r2SCAN+rVV10 run on vacuum-separated Hf0.5Zr0.5O2 (110) slab containing 8 cation planes and constructed from the non-centrosymmetric orthorhombic structure (space group Pca2_1), c as the polar axis, Hf layers alternating with Zr layers, each surface carrying 3 adsorbed HCl per 37 Å² (remark: not checked against measurements; sensitive to the arrangement of H; the k-mesh can miss a band edge) finished: E_ea relative to the bulk conduction-band edge (mean of both sides) = 4.09 eV
one-shot HSE06 on r2SCAN+rVV10 orbitals and geometries run on unsupported (100) nanosheet comprising 6 cationic layers of antipolar Pbca-ZrO2, indexed in a 10.1 × 5.3 × 5.1 Å basis, double-sided H2O adsorption, 4 per side per 27 Å² cell (remark: not checked against measurements; some molecules are loosely bound and turn easily; sensitive to the arrangement of H; the k-mesh can miss a band edge) finished: E_ea relative to the bulk conduction-band edge (mean of both sides) = 3.12 eV
r2SCAN+rVV10 run on a free-standing (101) film of 8 cation layers cut from polar orthorhombic (Pca21) HfO2, polar axis c, at +1.5% biaxial strain, with 1 × (OH⁻ added on the positive face and H⁺ added on the negative face) per 37 Å² cell (remark: not checked against measurements; sensitive to the arrangement of H; the k-mesh can miss a band edge) finished: electron affinity (EA) based on the bulk conduction band edge, on the face with positive polarisation charge = 2.78 eV, electron affinity χ of the negatively poled surface, referenced to the bulk conduction band minimum = 1.14 eV
r2SCAN+rVV10 run on freestanding (10-10)-oriented α-Al2O3 (corundum structure, R-3c) film 6 cation layers thick, indices based on a 4.8 × 4.8 × 13.0 Å unit cell, bare surfaces (remark: not checked against measurements; the k-mesh can miss a band edge) finished: E_ea relative to the bulk conduction-band edge (mean of both sides) = 0.87 eV